Q: What does r²SCAN give for a neutral C interstitial (C_i) in Si3CGe2 (space group P3m1, no. 156) (24-atom cell, from the pure elements) (remark: doubtful: it includes the strain energy of another functional's geometry)?
A: The energy of formation is 1.51 eV.

Q: What does r2SCAN+D3(BJ) give for HfTaTe4 (space group P-3m1)?
A: The density of states N(E) averaged over approximately EF ± 0.4 eV is 0.410 states/eV per atom.

Q: What does revPBE give for the (111) surface of Pd (space group Fm-3m) (13.4 Å film)?
A: The density of states N(E) averaged over approximately EF ± 0.2 eV is 2.225 states/eV per atom.

Task: estimate the LDA result for Al substituting for Si (Al_Si) (site 2 of 2) in SnGeSi2O8 (space group P1, no. 1) (1 in 4).
Answer: net spin magnetization integrated over the cell 1 Bohr magnetons and maximum spin magnetic moment on a single atom 0.185 Bohr magnetons

Experimentally, Si3N4 (phase not stated) has a mean surface energy of 1.8 J/m² (clean powder surface).
Task: estimate the LAK result for the β-Si3N4(0001) surface (4.4 Å film) (remark: doubtful: it includes the strain energy of another functional's geometry).
Answer: E_surf 3.15 J m⁻²

Q: What does GGA-PBE give for the (010) surface of indium gallium aluminum phosphide (InGa2AlP4) (space group Cm, no. 8) (7.9 Å film)?
A: The E_surf is 0.69 J m⁻².

Q: What does GGA-PBE give for Be2Zn3S2Te3 (space group Cm, no. 8)?
A: The atomic volume is 23.2 A^3/atom.

Task: estimate the GGA-PBE result for a neutral In monovacancy (V_In) in ZB InP (32-atom cell) (remark: doubtful: the moment doesn't fit the electron count, so bands are partly filled on this k-mesh).
Answer: net spin magnetization integrated over the cell 1.889 Bohr magnetons and maximum spin magnetic moment on a single atom 0.130 Bohr magnetons

Task: estimate the PBEsol+D3(BJ) result for SnSi2CGe2 (space group Cm, no. 8) (remark: doubtful: it includes the strain energy of another functional's geometry).
Answer: formation energy 0.27 eV per atom

Task: estimate the PBE0@PBE result for the InAl2GaAs3Sb(010) surface (space group Cm, no. 8) (10.4 Å film).
Answer: calculated energy gap 2.04 eV

Task: estimate the GGA-PBE result for Mo substituting for W (Mo_W) in alpha-WSi2 (1 in 9) (remark: doubtful: it includes the strain energy of another functional's geometry).
Answer: energy of substitution -0.57 eV

Task: estimate the SCAN result for the (100) surface of cobalt hafnium silicide (Co2HfSi2) (space group I4/mmm, no. 139) (5.5 Å film).
Answer: density of states N(E) averaged over approximately EF ± 0.2 eV 0.901 states/eV per atom